Computed values

| Compound | Space group | System | Method | Remark | Lattice thermal conductivity κL at 200 K [W/(m·K)] | Lattice thermal conductivity κL at 400 K [W/(m·K)] | Lattice thermal conductivity κL at 600 K [W/(m·K)] |
|---|---|---|---|---|---|---|---|
| 4H-CSi | P63mc | vacant C lattice site, 4H, hexagonal carbon site, +2 charge state, defect density 1e20 cm⁻³, electron-phonon scattering neglected, isotropic average | HSE06 (partly with r2SCAN force constants) + T-matrix and Boltzmann transport | the same calculation in r2SCAN missed its lab check on dopants that give free carriers; the defect's scattering is probably a little low; from a small supercell, whose images affect the defect strongly; a lower structure may have been missed; this charge state may not be the stable one | 313 | 140 | 96.3 |
| cubic diamond (C) | - | magnesium at a substitutional site, charge state +1, 3 unpaired electrons, free-carrier scattering neglected, defect concentration 1 × 10²⁰ cm⁻³ | r2SCAN + T-matrix and Boltzmann transport | this method missed its lab check on dopants that give free carriers; leaves out scattering by the defect's spin or reorientation | 1030 | 525 | 438 |
| rhombohedral GaInO4Zn | R3m | chromium atom occupying a zinc lattice site, ordered cell, q = +2, 2 unpaired spins, no phonon-electron scattering, n_def = 1e20 cm⁻³, isotropic average | r2SCAN + T-matrix and Boltzmann transport | this method missed its lab check on dopants that give free carriers; the defect's scattering is probably a little low; leaves out scattering by the defect's spin or reorientation; the real, disordered material conducts heat much less well | 34.1 | 15.2 | 9.96 |
| zinc-blende AlAs | F-43m | interstitial H, charge -1, no free-carrier scattering, 1e20 defects/cm³ | HSE06 (partly with r2SCAN force constants) + T-matrix and Boltzmann transport | the same calculation in r2SCAN missed its lab check on dopants that give free carriers; the defect's scattering is probably a little low | 57.3 | 32.8 | 23.5 |
| Ge | - | lithium at a substitutional site, charge state -1, 2 unpaired electrons, free-carrier scattering neglected, defect concentration 1 × 10²⁰ cm⁻³ | HSE06 (partly with r2SCAN force constants) + T-matrix and Boltzmann transport | the same calculation in r2SCAN missed its lab check on dopants that give free carriers; leaves out scattering by the defect's spin or reorientation; rough, as its electronic state depends on the k-points; rough, as an atom is too loosely held to be harmonic | 31.3 | 20.3 | 15.4 |
| α-Al2O3 | R-3c | Sb on Al's site, charge +2, no free-carrier scattering, 1e20 defects/cm³, averaged over directions | PBEsol (partly with r2SCAN force constants) + T-matrix and Boltzmann transport | the same calculation in r2SCAN missed its lab check on dopants that give free carriers; the defect's scattering is probably a little low | 42.8 | 20.0 | 13.7 |
| zinc-blende GaAs | F-43m | O on As's site, charge +1, no free-carrier scattering, 1e20 defects/cm³ | r2SCAN + T-matrix and Boltzmann transport | this method missed its lab check on dopants that give free carriers; the defect's scattering is probably a little low | 28.7 | 17.2 | 12.4 |
| wurtzite BeO | P63mc | magnesium atom occupying a beryllium lattice site, defects of charge -2 at 1×10²⁰ cm⁻³, no scattering by free electrons or holes, mean over crystal directions | r2SCAN + T-matrix and Boltzmann transport | this method missed its lab check on dopants that give free carriers; the defect's scattering is probably a little low | 95.7 | 79.8 | 65.2 |